DFT results

insertion InF3(g) + GeH2(g) → In(GeH2F)F2(g) by ωB97M-V//ωB97X-D3(BJ) => molar reaction enthalpy Δ_rH at T = 298 K -235.7 kJ/mol, free enthalpy of reaction Δ_rG at 100 °C and 1 bar -182.6 kJ/mol, free enthalpy of reaction Δ_rG at 200 °C and 1 bar -167.5 kJ/mol, free enthalpy of reaction Δ_rG at 300 °C and 1 bar -152.5 kJ/mol, free enthalpy of reaction Δ_rG at 400 °C and 1 bar -137.6 kJ/mol
the gas-phase protolysis Sb(N(CH3)2)3 + HCOOH → Sb(N(CH3)2)2(HCOO) + HN(CH3)2 by PBE0-D3(BJ)//ωB97X-D3(BJ) => molar reaction enthalpy Δ_rH at T = 298 K -47.3 kJ/mol
gas-phase ligand-exchange reaction Ta(C2H5)F4 + Zn(C2H5)2 → Ta(C2H5)2F3 + Zn(C2H5)F by PW6B95-D3(BJ)//ωB97X-D3(BJ) (remark: not checked against measurements) => molar reaction enthalpy Δ_rH at T = 298 K 57.4 kJ/mol
addition RuOF4(g) + SiH2Cl2(g) → Ru(SiH2ClO)ClF4(g) by ωB97M-V//ωB97X-D3(BJ) (remark: not checked against measurements; spin-contaminated; a species has a lower, rearranged form) => molar reaction enthalpy Δ_rH at T = 298 K 18.3 kJ/mol, free enthalpy of reaction Δ_rG at 100 °C and 1 bar 75.5 kJ/mol, free enthalpy of reaction Δ_rG at 200 °C and 1 bar 91.0 kJ/mol, free enthalpy of reaction Δ_rG at 300 °C and 1 bar 106.2 kJ/mol, free enthalpy of reaction Δ_rG at 400 °C and 1 bar 121.2 kJ/mol